With DFT (r2SCAN), we obtain for CsCl-type RuV (under 4 GPa) a near-Fermi-level density of states (DOS, window half-width ≈ 0.2 eV) of 1.519 states/eV per atom and an avg. Fermi velocity v_F of 3.267 10⁵ m/s.

Calculations on PbBi2O6 (P-31m) with DFT (r2SCAN) yield a bulk elastic modulus of 87 GPa.